Simulation summary

hexagonal NdGa<sub>2</sub>(0001) on orthorhombic NaAlF<sub>4</sub>(010) by r²SCAN+rVV10 → shortest nearest-neighbour distance across the interface 2.63 Å, interface dipole barrier 2.83 eV
P6/mmm YGa2(0001) on P21/m V2O5(001) by r²SCAN+rVV10 → shortest nearest-neighbour distance across the interface 2.19 Å, interface dipole barrier -3.37 eV
cubic ScSe(100) on orthorhombic Sr<sub>2</sub>PdO<sub>3</sub>(101) by r²SCAN+rVV10 → shortest nearest-neighbour distance across the interface 1.88 Å, interface dipole barrier 1.51 eV
rhombohedral KDyS<sub>2</sub>(10-14) on cubic ZnGa<sub>2</sub>O<sub>4</sub>(100) by r²SCAN+rVV10 → shortest nearest-neighbour distance across the interface 2.13 Å, interface dipole barrier -2.07 eV
P63/mmc Ta2GaC(0001) on P63/mmc BN(0001) by r²SCAN+rVV10 → shortest nearest-neighbour distance across the interface 2.22 Å, interface dipole barrier 1.60 eV
fcc Pt(100) on PbFCl-type LaSF(001) by r²SCAN+rVV10 → shortest nearest-neighbour distance across the interface 2.39 Å, interface dipole barrier 1.09 eV
I4/m Zr5Te4(100) on F-43m ZnTe(110) by r²SCAN+rVV10 → shortest nearest-neighbour distance across the interface 2.91 Å, interface dipole barrier -0.699 eV
orthorhombic PtSi(100) on trigonal CaMg<sub>2</sub>As<sub>2</sub>(0001) by r²SCAN+rVV10 → shortest nearest-neighbour distance across the interface 2.38 Å, interface dipole barrier 1.80 eV
tetragonal Hf<sub>5</sub>Te<sub>4</sub>(100) on chalcopyrite MgGeP<sub>2</sub>(100) by r²SCAN+rVV10 → shortest nearest-neighbour distance across the interface 2.50 Å, interface dipole barrier -1.18 eV
cubic SrN<sub>2</sub>O<sub>6</sub>(100) on cubic AlP(100) by r²SCAN+rVV10 → shortest nearest-neighbour distance across the interface 1.89 Å, interface dipole barrier -1.81 eV
cubic MgAg(110) on rhombohedral KSmS<sub>2</sub>(10-14), fit 2 by r²SCAN+rVV10 → shortest nearest-neighbour distance across the interface 2.64 Å, interface dipole barrier 1.34 eV
Im-3m Nb(100) on Fm-3m SrO(100) by r²SCAN+rVV10 → shortest nearest-neighbour distance across the interface 2.23 Å, interface dipole barrier 3.10 eV
fcc Cu(100) on trirutile Bi<sub>2</sub>MgO<sub>6</sub>(100) by r²SCAN+rVV10 → shortest nearest-neighbour distance across the interface 1.92 Å, interface dipole barrier -1.23 eV
body-centered tetragonal In(110) on monoclinic HgCdO<sub>2</sub>(100) by r²SCAN+rVV10 → shortest nearest-neighbour distance across the interface 2.20 Å, interface dipole barrier -0.404 eV
fcc Al(100) on chalcopyrite ZnSnSb<sub>2</sub>(100) by r²SCAN+rVV10 → shortest nearest-neighbour distance across the interface 2.60 Å, interface dipole barrier -0.0272 eV
P63/mmc Zn(0001) on P-3m1 Ge2Sb2Te5(0001) by r²SCAN+rVV10 → shortest nearest-neighbour distance across the interface 2.89 Å, interface dipole barrier -0.0766 eV